Computed values

Task: estimate the PET-MAD-S 1.6 (machine-learned potential) result for HfTeHF [Pmmm].
Answer: mixing energy relative to HfTeF2 and HfTeH2 in the P4/mmm structure 20.98 meV per atom